{"formula": "Au2BiSb", "sg": "R-3m", "xc": "r²SCAN+rVV10", "ε′(633 nm)": -22, "Im(ε) at 633 nm": 25}
{"formula": "Pd3Pt2In2", "sg": "C2/m", "xc": "DFT (r2SCAN)", "plasma frequency ωp [eV]": 5.20, "square root of the mean-square Fermi velocity [×10⁵ m/s]": 6.49, "ρ·λ [×10⁻¹⁶ Ω m²]": 12.8, "smallest principal plasma frequency [eV]": 4.40, "maximum plasma energy ħω_p [eV]": 6.07, "ρ × λ (best axis) [×10⁻¹⁶ Ω m²]": 9.99}
{"formula": "Np2O2Te", "sg": "I4/mmm", "xc": "DFT (r2SCAN)", "max. atomic-sphere spin moment ms [Bohr magnetons]": 3.31}
{"formula": "SrCuO2I", "sg": "Cmcm", "xc": "DFT (r2SCAN)", "NN Cu–O separation [Å]": 1.83, "NN Sr–O separation [Å]": 2.58, "NN Sr–I separation [Å]": 3.36}